An inhibitor layer of CF3C2H4SH (bound by CF3C2H4SH → C3H4SF3* + ½ H2) on bare TiN(100) slab (1.78 nm² periodic slab, molecular surface concentration 0.6 nm⁻²) was studied in r2SCAN+rVV10, where its work function equals 2.95 eV.
A full inhibitor layer of iodoethane (bound by EtI → C2H5* + I*) on pristine Mo(110) (1.54 nm² periodic slab, molecular surface concentration 2.6 nm⁻²) was studied in r2SCAN+rVV10, where its work function equals 3.45 eV.
Within r2SCAN+rVV10, the clean (010) surface of orthorhombic NiSi (Pnma, b < a and b < c) (surface cell area 2.26 nm²) (remark: the slab has a lower form) is found to have a work function of 4.79 eV.
A full inhibitor layer of 3-hexyne (bound by hexyne → C6H10*) on disordered RuO2 on Ru(0001) with an OH density of 3.8 nm⁻² (ruthenium native-oxide model) (1.57 nm² periodic slab, molecular surface concentration 0.6 nm⁻²) was studied in r2SCAN+rVV10 (remark: one more molecule would fit; one patch of a glass that a learned potential made), where its work function equals 4.62 eV.